Calculated properties

| compound | case | method | remark | ΔE$_{TS}$ relative to the clean surface (gas-phase reference for both) [eV] |
|---|---|---|---|---|
| H loss from adsorbed Ni(CH$_2$CHCH$_2$)$_2$ to give Ni(CH$_2$CHCH$_2$)(CH$_2$CHCH)* and H* on the Ni/Si termination of NiSi(111) in the presence of preadsorbed Si (2.6 atoms nm⁻²) | simulation cell of 1.16 nm² in the surface plane | RPBE//rev-vdW-DF2 | the barrier may be too low, as DFT didn't follow the whole path; it binds differently on the clean surface | 1.42 |
| dissociation of adsorbed HCOOH into adsorbed CHOH and O on Mo(110) at an EtCp precoverage of 2.3 nm⁻² | simulation cell of 1.75 nm² in the surface plane | rev-vdW-DF2 | this method missed its lab check on clean surfaces' barriers; the clean surface's cell may differ in width | 0.46 |
| the reaction NH3* → NH2* + H* on Rh(211) precovered with 1.7 (Cp) per nm² | 1.78 nm² cell | r²SCAN+rVV10//rev-vdW-DF2 | the same calculation in rev-vdW-DF2 missed its lab check on clean surfaces' barriers; the search may have missed a lower arrangement of the layer; the slab's lower magnetic state isn't used; the clean surface's cell may differ in width | 0.16 |
| reaction Ru(dmbd)(CO)$_3$* → Ru(CH$_3$C(CH$_2$)C(CH$_2$)CH$_2$)(CO)$_3$* + H* on Ru(10$\bar{1}$5) precovered with 5.9 NH per nm² | 1.69 nm² cell, dmbd: 2,3-dimethylbutadiene | r²SCAN+rVV10//rev-vdW-DF2 | the same calculation in rev-vdW-DF2 missed its lab check on clean surfaces' barriers; the barrier may be far too high, as the path may not begin at the reactant's lowest pose; the layer rearranges into a higher form than its reference, and a lower one may exist; the search may have missed a lower arrangement of the layer; the clean surface was searched harder than the layer; further bonds break past the saddle | 1.96 |